{"formula": "AgCd2GaSe2S2", "sg": "Cm", "xc": "r²SCAN+rVV10", "density [g/cm³]": 5.26, "energy above competing phases [meV/atom]": 84, "cohesive energy [eV/atom]": 3.14}
{"formula": "LiSnAs", "sg": "P63mc", "xc": "r²SCAN+rVV10", "density [g/cm³]": 4.33, "energy above competing phases [meV/atom]": 117, "cohesive energy [eV/atom]": 3.03}
{"formula": "Bi₅HfLa₃", "sg": "P6₃/mcm", "xc": "r²SCAN+rVV10", "density [g/cm³]": 10.04, "energy above competing phases [meV/atom]": -50, "cohesive energy [eV/atom]": 4.56, "states at Fermi level [per eV per atom]": 0.34}
{"formula": "VTiLiO₄", "sg": "P4₃", "xc": "r²SCAN+U", "density [g/cm³]": 3.85, "energy above competing phases [meV/atom]": -6}
{"formula": "CaFeSi2O6", "sg": "C2/c", "xc": "r²SCAN+U+rVV10", "density [g/cm³]": 3.69, "energy above competing phases [meV/atom]": -16, "lab value": "density = 3.65 g/cm³ (hedenbergite)"}
{"formula": "Pt3ZnB", "sg": "R-3m", "xc": "r²SCAN", "density [g/cm³]": 15.42, "energy above competing phases [meV/atom]": -2, "cohesive energy [eV/atom]": 5.37, "states at Fermi level [per eV per atom]": 0.17}
{"formula": "Cr₃B₄", "sg": "Immm", "xc": "PBEsol", "density [g/cm³]": 6.08, "energy above competing phases [meV/atom]": 20, "states at Fermi level [per eV per atom]": 0.66, "lab value": "density = 5.76 g/cm³ (orthorhombic)"}
{"formula": "24R-carborundum", "xc": "r²SCAN", "density [g/cm³]": 3.22, "energy above competing phases [meV/atom]": -300, "cohesive energy [eV/atom]": 6.44, "lab value": "SiC (hexagonal, P63mc): density = 3.21 g/cm³ (293 K); SiC (phase not stated): cohesive energy = 295 kcal/mol (four-coordinate structure)"}
{"formula": "BeY₂O₄", "sg": "Pnma", "xc": "PBEsol", "density [g/cm³]": 4.65, "energy above competing phases [meV/atom]": 39}
{"formula": "perovskite ErLaO₃", "xc": "r²SCAN", "density [g/cm³]": 7.89, "energy above competing phases [meV/atom]": 4}
{"formula": "Mo₄Nb₅Ta₂", "sg": "C2/m", "xc": "r²SCAN", "density [g/cm³]": 10.74, "energy above competing phases [meV/atom]": 0, "cohesive energy [eV/atom]": 6.55, "states at Fermi level [per eV per atom]": 0.79}
{"formula": "HgAg₂SiTe₄", "sg": "I4̄2m", "xc": "r²SCAN+rVV10", "density [g/cm³]": 6.40, "energy above competing phases [meV/atom]": 15, "cohesive energy [eV/atom]": 2.84}